We ran DFT-r2SCAN on ordered ZnGe₀.₅Si₀.₅SbAs (space group #5) and found that its enthalpy of formation is -0.11 eV atom⁻¹.
When NiSrSiN (space group #129) (constrained to the SrNiGeN lattice) is calculated with HSEsol+SOC, the computed energy band gap is 0.00 eV.
When Sc2Ni4BCSi2 (space group Amm2) is calculated with DFT-PBEsol (remark: without LO-TO splitting), the highest-frequency Γ mode without LO–TO splitting is 600 cm⁻¹.
When C40 CrSi₂ (space group #180) (+1.5% [112̄0] uniaxial strain) is calculated with PBEsol+DMFT, the largest lasting magnetic moment of any d shell in the paramagnetic regime is 0.060 Bohr magnetons and the highest instantaneous on-site magnetic moment of the d electrons is 1.808 Bohr magnetons.
We ran DD-r2SCANH on ZnMgK₂STe₂ (space group #8) (constrained to the K₂ZnCdSTe₂ lattice) and found that its computed lowest direct bandgap is 3.736 eV.
We ran LC-ωPBE on B1 AlN ((001) plane strained biaxially by -0.5%) and found that its computed energy band gap is 11.59 eV. When unstrained AlN (phase not stated) is measured, the band gap is 6.2 eV (extrapolated to 0 K, Varshni fit).
We ran DFT-HSE06 on Ga2AlNP2 (space group Imm2) (-2% biaxial strain in the (001) plane) and found that its computed lowest direct bandgap is 0.987 eV.
When HfO₂ (space group #12) is calculated with DFT-r2SCAN (remark: doubtful: two programs disagree under PBEsol), the ν_VRH is 0.363 and the polycrystalline longitudinal sound velocity is 5.731 km/s. As measured, HfO2 (phase not stated) has a Poisson's ratio of 0.2.
When Tl₂S (space group #164) is calculated with DFT-HSE06, the computed energy band gap is 0.47 eV. As measured, Tl2S (R-3) has a band gap of 1.2 eV.
We ran PET-OMAD-S (machine-learned potential) on Pd₂Mo (space group #71) and found that its enthalpy of formation is -0.14 eV atom⁻¹.
We ran SevenNet-0 (machine-learned potential) on Lu₂CsF₇ (space group #65) and found that its G_Hill is 34.23 GPa, its VRH Young's modulus is 88.37 GPa, its ω_max(Γ) of the simulation cell is 482.8 cm⁻¹, its ν_VRH is 0.291, its polycrystalline longitudinal sound velocity is 4.396 km/s and its polycrystalline transverse sound velocity is 2.388 km/s.
When SnMg₂S₃O (space group #8) is calculated with DFT-r2SCAN, the harmonic mean of the directional hole effective masses is 0.604 m_e.
When Ga4AlN2As3 (space group R3m) (-0.5% biaxial strain in the (0001) plane) is calculated with DFT-r2SCAN (remark: without LO-TO splitting), the highest-frequency Γ mode without LO–TO splitting is 692 cm⁻¹.
When GaCa₃N₃ (space group #123) is calculated with PET-MAD-S 1.6 (machine-learned potential), the lowest zone-center optical phonon frequency (negative if imaginary) is 111.9 cm⁻¹.
We ran DFT-PBEsol on Co₂PtFe₃ (space group #65) and found that its mean atomic volume is 11.7 Å3/atom.
When YAu2In (space group I4/mmm) is calculated with r2SCAN+rVV10, the N(E) within ~0.4 eV of E_F is 0.382 states/eV per atom.
We ran PET-OMAD-S (machine-learned potential) on ordered PbMgS₁.₅Se₀.₅ (space group #166) and found that its G_Hill is 34.51 GPa, its VRH Young's modulus is 87.38 GPa, its elastic tensor component C11 is 96.65 GPa, its elastic tensor component C12 is 38.94 GPa, its elastic tensor component C13 is 44.47 GPa and its elastic tensor component C33 is 113.8 GPa.
When Nb3MoCo2 (space group Fmm2) is calculated with PET-OMat-S (machine-learned potential), the enthalpy of formation is -0.11 eV atom⁻¹.
When LaLuNb2O8 (space group Cm) (-2% biaxial strain in the (001) plane) is calculated with HISS, the computed lowest direct bandgap is 5.405 eV.
We ran DFT-r2SCAN on Sn₃Zn₅Se₈ (space group #166) and found that its mean atomic volume is 21.8 Å3/atom.
We ran r2SCAN+rVV10 on InSnNi (space group #74) and found that its mean atomic volume is 19.5 Å3/atom.
We ran DFT-r2SCAN on TaZrHf₂Si₂ (space group #42) and found that its N(E) within ~0.2 eV of E_F is 0.397 states/eV per atom, its directionally averaged bare plasma frequency is 3.449 eV and its direction-averaged ρλ is 20.11 10⁻¹⁶ Ω m².
When RhZrTi₄ (space group #123) (constrained to the Hf₄ZrRh lattice) is calculated with DFT-r2SCAN, the ⟨d_NN⟩ is 2.922 angstrom and the mean radius of the first coordination shell around the titanium site is 3.096 angstrom.
When InSbS3 (space group Pmn21) is calculated with PET-OMAD-S+D3(BJ) (machine-learned potential), the G_Hill is 13.67 GPa, the VRH Young's modulus is 35.59 GPa and the ν_VRH is 0.302.